* GaSi2P in R3m: a learned potential, harmonic, on a structure that the potential relaxed and DFT didn't lowest Γ-point optical phonon frequency from a machine-learned potential (negative if imaginary) 99 1/cm, MLIP highest zone-center phonon frequency without the non-analytical correction 522 1/cm, lowest phonon frequency at cell-doubling wavevectors from a machine-learning potential (negative if imaginary) 70 1/cm, imaginary soft-mode frequency from an ML potential (most negative value, 0 if none) 0 1/cm, phonon ω_max (MLIP) 523 1/cm, average vibrational frequency calculated with a machine-learned force field 299 1/cm
* La4NpS5 in #87: r²SCAN atomic volume 25.0 Å^3/atom